Relaxed structures from a DFT study of AlClI3 adsorbed on Al/Cu-terminated θ-CuAl2(101)

They can include metastable forms and reference structures, such as a clean host or a free molecule. Learned potentials proposed many of the starting structures, and made any amorphous part.

A slab (Al49ClCu24I3), relaxed in rev-vdW-DF2 with the first 30 atoms held:
77
Lattice="12.0884 0 0 -3.0221 11.6434 0 0 0 25" pbc="T T F"
Al 3.979 2.763 6
Al 10.023 2.763 6
Al 0.957 6.644 6
Al 7.001 6.644 6
Al -2.065 10.525 6
Al 3.979 10.525 6
Cu 0 1.254 6.348
Cu 6.044 1.254 6.348
Cu 3.022 5.135 6.348
Cu 9.066 5.135 6.348
Cu 0 9.016 6.348
Cu 6.044 9.016 6.348
Al 0.957 3.626 6.696
Al 7.001 3.626 6.696
Al 3.979 7.507 6.696
Al 10.023 7.507 6.696
Al 0.957 11.388 6.696
Al 7.001 11.388 6.696
Al 2.065 1.235 7.896
Al 8.11 1.235 7.896
Al -0.957 5.116 7.896
Al 5.088 5.116 7.896
Al 2.065 8.997 7.896
Al 8.11 8.997 7.896
Cu 3.022 3.607 8.244
Cu 9.066 3.607 8.244
Cu 0 7.488 8.244
Cu 6.044 7.488 8.244
Cu 3.022 11.369 8.244
Cu 9.066 11.369 8.244
Al 5.076 2.1 8.586
Al 11.105 2.078 8.583
Al 8.075 5.945 8.593
Al 2.043 5.961 8.592
Al -0.977 9.836 8.605
Al 5.044 9.838 8.591
Al 0.965 3.565 9.721
Al 3.994 7.44 9.75
Al 10.005 7.46 9.706
Al 7.003 11.328 9.744
Al 0.938 11.383 9.671
Al 7.015 3.568 9.765
Cu 9.047 2.04 10.143
Cu 3.003 2.058 10.137
Cu -0.027 5.941 10.171
Cu 6.027 5.917 10.154
Cu 2.978 9.81 10.185
Cu 9.055 9.814 10.158
Al 0.951 0.505 10.506
Al 6.986 0.505 10.513
Al 4.007 4.362 10.495
Al 10.002 4.386 10.52
Al 7.016 8.241 10.494
Al 0.941 8.264 10.538
Al 2.042 5.846 11.613
Al 5.074 9.766 11.574
Al 5.021 1.98 11.686
Al 11.07 1.983 11.663
Al 8.061 5.88 11.688
Al -1.033 9.774 11.746
Cu 9.075 0.426 12.031
Cu 2.992 0.468 12.008
Cu 0.001 4.283 11.97
Cu 6.072 4.286 12.043
Cu 3.068 8.151 12.028
Cu 9.058 8.187 12.01
Al 1.645 10.422 12.214
Al 1.658 2.55 12.339
Al -1.321 6.5 12.306
Al 7.699 10.293 12.33
Al 7.711 2.511 12.352
Al 4.697 6.35 12.363
I 2.597 9.538 14.745
I -0.034 6.332 15.007
I -1.554 10.269 15.177
Al 0.325 8.744 15.911
Cl 0.749 8.705 17.975

A slab (Al49ClCu24I3), relaxed in rev-vdW-DF2 with the first 30 atoms held:
77
Lattice="12.0884 0 0 -3.0221 11.6434 0 0 0 25" pbc="T T F"
Al 3.979 2.763 6
Al 10.023 2.763 6
Al 0.957 6.644 6
Al 7.001 6.644 6
Al -2.065 10.525 6
Al 3.979 10.525 6
Cu 0 1.254 6.348
Cu 6.044 1.254 6.348
Cu 3.022 5.135 6.348
Cu 9.066 5.135 6.348
Cu 0 9.016 6.348
Cu 6.044 9.016 6.348
Al 0.957 3.626 6.696
Al 7.001 3.626 6.696
Al 3.979 7.507 6.696
Al 10.023 7.507 6.696
Al 0.957 11.388 6.696
Al 7.001 11.388 6.696
Al 2.065 1.235 7.896
Al 8.11 1.235 7.896
Al -0.957 5.116 7.896
Al 5.088 5.116 7.896
Al 2.065 8.997 7.896
Al 8.11 8.997 7.896
Cu 3.022 3.607 8.244
Cu 9.066 3.607 8.244
Cu 0 7.488 8.244
Cu 6.044 7.488 8.244
Cu 3.022 11.369 8.244
Cu 9.066 11.369 8.244
Al 5.073 2.084 8.584
Al 11.101 2.079 8.603
Al 2.038 5.971 8.59
Al 8.1 5.987 8.585
Al -0.982 9.834 8.611
Al 5.053 9.83 8.582
Al 0.965 3.587 9.739
Al 6.988 3.597 9.697
Al 0.968 11.338 9.75
Al 6.947 11.318 9.739
Al 3.983 7.451 9.753
Al 10.032 7.452 9.783
Cu 3.033 2.06 10.142
Cu 6.029 5.941 10.147
Cu 2.993 9.814 10.146
Cu 9.053 2.039 10.18
Cu -0.017 5.937 10.16
Cu 9.051 9.806 10.173
Al 1.024 0.544 10.455
Al 7.028 0.498 10.521
Al 3.981 4.403 10.506
Al 10.044 4.4 10.487
Al 0.97 8.255 10.514
Al 7.034 8.281 10.489
Al 11.136 2.057 11.611
Al 8.084 5.868 11.601
Al 5.104 9.746 11.567
Al 5.08 2.023 11.668
Al 2.024 5.891 11.674
Al -0.965 9.778 11.654
Cu 3.075 0.461 12.033
Cu 0.034 4.32 12.039
Cu 6.034 4.36 12.034
Cu 3.048 8.213 12.033
Cu 9.108 0.424 12.118
Cu 9.066 8.225 12.106
Al 7.762 2.705 12.232
Al 1.796 2.656 12.328
Al 8.28 10.913 12.256
Al -1.356 6.398 12.364
Al 4.698 6.449 12.361
Al 1.705 10.33 12.354
I 7.426 8.291 14.485
I 8.327 0.322 14.785
I 0.432 0.058 14.852
Al 7.316 10.581 15.71
Cl 7.191 10.406 17.804

A slab (Al49ClCu24I3), relaxed in rev-vdW-DF2 with the first 30 atoms held:
77
Lattice="12.0884 0 0 -3.0221 11.6434 0 0 0 25" pbc="T T F"
Al 3.979 2.763 6
Al 10.023 2.763 6
Al 0.957 6.644 6
Al 7.001 6.644 6
Al -2.065 10.525 6
Al 3.979 10.525 6
Cu 0 1.254 6.348
Cu 6.044 1.254 6.348
Cu 3.022 5.135 6.348
Cu 9.066 5.135 6.348
Cu 0 9.016 6.348
Cu 6.044 9.016 6.348
Al 0.957 3.626 6.696
Al 7.001 3.626 6.696
Al 3.979 7.507 6.696
Al 10.023 7.507 6.696
Al 0.957 11.388 6.696
Al 7.001 11.388 6.696
Al 2.065 1.235 7.896
Al 8.11 1.235 7.896
Al -0.957 5.116 7.896
Al 5.088 5.116 7.896
Al 2.065 8.997 7.896
Al 8.11 8.997 7.896
Cu 3.022 3.607 8.244
Cu 9.066 3.607 8.244
Cu 0 7.488 8.244
Cu 6.044 7.488 8.244
Cu 3.022 11.369 8.244
Cu 9.066 11.369 8.244
Al 5.05 2.077 8.611
Al 11.103 2.07 8.596
Al 2.047 5.974 8.586
Al 8.097 5.969 8.592
Al -0.968 9.85 8.589
Al 5.07 9.851 8.594
Al 0.926 3.586 9.708
Al 7.014 3.571 9.742
Al 3.981 7.464 9.74
Al 10.038 7.449 9.754
Al 0.952 11.342 9.784
Al 7.01 11.333 9.764
Cu -0.011 5.93 10.148
Cu 6.039 5.933 10.145
Cu 9.051 9.812 10.146
Cu 2.983 2.064 10.205
Cu 9.051 2.05 10.157
Cu 3.009 9.822 10.162
Al 0.945 0.534 10.501
Al 7.021 0.498 10.514
Al 3.997 4.413 10.489
Al 10.036 4.381 10.513
Al 0.991 8.257 10.487
Al 7.011 8.269 10.509
Al 5.068 2.011 11.626
Al -0.962 9.734 11.571
Al 11.136 2.032 11.681
Al 2.023 5.9 11.66
Al 8.081 5.888 11.663
Al 5.052 9.763 11.665
Cu 9.104 0.444 12.041
Cu 0.011 4.329 12.035
Cu 6.083 4.327 12.027
Cu 3.038 8.197 12.036
Cu 9.099 8.205 12.03
Cu 2.992 0.443 12.083
Al 4.759 6.504 12.314
Al 7.734 2.553 12.359
Al 1.98 2.962 12.367
Al -1.341 6.426 12.358
Al 1.7 10.308 12.367
Al 7.724 10.301 12.353
I 1.683 0.376 14.546
I 3.675 3.819 14.803
I 5.89 0.22 15.136
Al 3.733 1.42 15.813
Cl 3.39 1.425 17.889

A slab (Al49ClCu24I3), relaxed in rev-vdW-DF2 with the first 30 atoms held:
77
Lattice="12.0884 0 0 -3.0221 11.6434 0 0 0 25" pbc="T T F"
Al 3.979 2.763 6
Al 10.023 2.763 6
Al 0.957 6.644 6
Al 7.001 6.644 6
Al -2.065 10.525 6
Al 3.979 10.525 6
Cu 0 1.254 6.348
Cu 6.044 1.254 6.348
Cu 3.022 5.135 6.348
Cu 9.066 5.135 6.348
Cu 0 9.016 6.348
Cu 6.044 9.016 6.348
Al 0.957 3.626 6.696
Al 7.001 3.626 6.696
Al 3.979 7.507 6.696
Al 10.023 7.507 6.696
Al 0.957 11.388 6.696
Al 7.001 11.388 6.696
Al 2.065 1.235 7.896
Al 8.11 1.235 7.896
Al -0.957 5.116 7.896
Al 5.088 5.116 7.896
Al 2.065 8.997 7.896
Al 8.11 8.997 7.896
Cu 3.022 3.607 8.244
Cu 9.066 3.607 8.244
Cu 0 7.488 8.244
Cu 6.044 7.488 8.244
Cu 3.022 11.369 8.244
Cu 9.066 11.369 8.244
Al 5.06 2.073 8.589
Al 11.105 2.086 8.61
Al 2.036 5.963 8.587
Al 8.086 5.969 8.572
Al -0.996 9.838 8.598
Al 5.064 9.833 8.597
Al 0.968 3.574 9.741
Al 6.981 3.596 9.694
Al 10.04 7.435 9.72
Al 6.973 11.374 9.689
Al 3.981 7.439 9.75
Al 0.951 11.327 9.75
Cu 2.998 2.038 10.135
Cu -0.019 5.923 10.143
Cu 6.023 5.921 10.15
Cu 2.988 9.808 10.147
Cu 9.038 2.049 10.189
Cu 9.026 9.824 10.186
Al 0.921 0.523 10.543
Al 6.974 0.523 10.483
Al 3.967 4.384 10.502
Al 10.043 4.364 10.514
Al 7.031 8.217 10.494
Al 0.955 8.25 10.504
Al 5.039 9.721 11.579
Al -0.988 9.766 11.612
Al 5.031 2.02 11.669
Al 8.058 5.825 11.665
Al 2.007 5.879 11.665
Al 11.065 1.984 11.775
Cu 3.038 0.434 12.029
Cu 0.033 4.302 12.018
Cu 6.003 4.335 12.038
Cu 9.116 8.126 11.965
Cu 3.025 8.193 12.026
Cu 8.989 0.433 12.067
Al 7.671 10.34 12.225
Al 1.719 2.569 12.327
Al 7.75 2.717 12.263
Al 1.65 10.285 12.347
Al -1.346 6.365 12.358
Al 4.666 6.42 12.355
I 7.594 0.308 14.608
I 8.139 9.74 14.918
I 11.144 2.306 15.156
Al 9.872 0.223 15.863
Cl 6.585 11.554 17.929

A slab (Al49ClCu24I3), relaxed in rev-vdW-DF2 with the first 30 atoms held:
77
Lattice="12.0884 0 0 -3.0221 11.6434 0 0 0 25" pbc="T T F"
Al 3.979 2.763 6
Al 10.023 2.763 6
Al 0.957 6.644 6
Al 7.001 6.644 6
Al -2.065 10.525 6
Al 3.979 10.525 6
Cu 0 1.254 6.348
Cu 6.044 1.254 6.348
Cu 3.022 5.135 6.348
Cu 9.066 5.135 6.348
Cu 0 9.016 6.348
Cu 6.044 9.016 6.348
Al 0.957 3.626 6.696
Al 7.001 3.626 6.696
Al 3.979 7.507 6.696
Al 10.023 7.507 6.696
Al 0.957 11.388 6.696
Al 7.001 11.388 6.696
Al 2.065 1.235 7.896
Al 8.11 1.235 7.896
Al -0.957 5.116 7.896
Al 5.088 5.116 7.896
Al 2.065 8.997 7.896
Al 8.11 8.997 7.896
Cu 3.022 3.607 8.244
Cu 9.066 3.607 8.244
Cu 0 7.488 8.244
Cu 6.044 7.488 8.244
Cu 3.022 11.369 8.244
Cu 9.066 11.369 8.244
Al 5.061 2.086 8.61
Al 11.104 2.073 8.589
Al 2.042 5.969 8.573
Al 8.08 5.963 8.587
Al -0.981 9.833 8.597
Al 5.048 9.837 8.598
Al 0.937 3.596 9.694
Al 7.013 3.574 9.74
Al 3.995 7.435 9.72
Al 0.929 11.374 9.688
Al 10.025 7.439 9.75
Al 6.995 11.328 9.75
Cu 9.043 2.038 10.135
Cu 6.024 5.923 10.143
Cu 9.032 9.808 10.147
Cu 2.994 2.049 10.189
Cu -0.021 5.921 10.15
Cu 2.982 9.824 10.186
Al 0.93 0.523 10.483
Al 6.965 0.524 10.543
Al 3.999 4.364 10.514
Al 10.011 4.384 10.502
Al 0.987 8.217 10.494
Al 6.998 8.251 10.504
Al -1.005 9.721 11.578
Al 5.056 9.767 11.612
Al 11.075 2.02 11.669
Al 2.014 5.825 11.666
Al 8.051 5.879 11.665
Al 5.02 1.984 11.778
Cu 9.083 0.435 12.028
Cu -0.041 4.335 12.039
Cu 6.078 4.302 12.018
Cu 3.072 8.126 11.965
Cu 9.069 8.193 12.026
Cu 2.943 0.433 12.068
Al 1.626 10.342 12.224
Al 7.764 2.57 12.327
Al 1.706 2.717 12.262
Al 7.694 10.286 12.347
Al -1.378 6.42 12.355
Al 4.698 6.365 12.358
I 1.551 0.314 14.611
I 2.099 9.75 14.916
I 5.102 2.315 15.154
Al 3.832 0.233 15.865
Cl 0.548 11.563 17.931

A slab (Al49ClCu24I3), relaxed in rev-vdW-DF2 with the first 30 atoms held:
77
Lattice="12.0884 0 0 -3.0221 11.6434 0 0 0 25" pbc="T T F"
Al 3.979 2.763 6
Al 10.023 2.763 6
Al 0.957 6.644 6
Al 7.001 6.644 6
Al -2.065 10.525 6
Al 3.979 10.525 6
Cu 0 1.254 6.348
Cu 6.044 1.254 6.348
Cu 3.022 5.135 6.348
Cu 9.066 5.135 6.348
Cu 0 9.016 6.348
Cu 6.044 9.016 6.348
Al 0.957 3.626 6.696
Al 7.001 3.626 6.696
Al 3.979 7.507 6.696
Al 10.023 7.507 6.696
Al 0.957 11.388 6.696
Al 7.001 11.388 6.696
Al 2.065 1.235 7.896
Al 8.11 1.235 7.896
Al -0.957 5.116 7.896
Al 5.088 5.116 7.896
Al 2.065 8.997 7.896
Al 8.11 8.997 7.896
Cu 3.022 3.607 8.244
Cu 9.066 3.607 8.244
Cu 0 7.488 8.244
Cu 6.044 7.488 8.244
Cu 3.022 11.369 8.244
Cu 9.066 11.369 8.244
Al 5.066 2.062 8.613
Al 11.118 2.096 8.597
Al 2.011 5.947 8.588
Al 8.093 5.962 8.567
Al -0.978 9.848 8.619
Al 5.057 9.841 8.576
Al 6.991 3.599 9.723
Al 3.966 7.459 9.719
Al 9.987 7.478 9.694
Al 6.994 11.349 9.688
Al 0.973 3.563 9.782
Al 0.977 11.321 9.773
Cu 6.009 5.95 10.11
Cu 3 9.795 10.144
Cu 3.002 2.029 10.151
Cu 9.036 2.07 10.176
Cu -0.029 5.931 10.186
Cu 9.033 9.791 10.176
Al 0.99 0.466 10.498
Al 6.965 0.498 10.523
Al 4.009 4.357 10.488
Al 10.097 4.36 10.51
Al 0.942 8.255 10.524
Al 6.966 8.289 10.494
Al 8.111 5.869 11.489
Al 11.109 1.941 11.631
Al 2.071 5.884 11.57
Al 5.035 2.018 11.674
Al -1.033 9.721 11.732
Al 5.02 9.761 11.685
Cu 3.063 0.387 12.045
Cu 9.031 0.429 11.969
Cu 6.076 4.365 11.994
Cu 3.041 8.184 12.033
Cu 0.082 4.238 12.068
Cu 8.965 8.207 12.133
Al -1.248 6.667 12.22
Al 7.746 2.62 12.325
Al 4.694 6.423 12.314
Al 7.716 10.428 12.273
Al 1.694 2.434 12.385
Al 1.682 10.262 12.365
Cl -0.529 5.692 14.064
Al 6.582 5.05 14.219
I 7.76 7.484 14.59
I 8.531 3.194 14.901
I 4.846 4.877 16.057
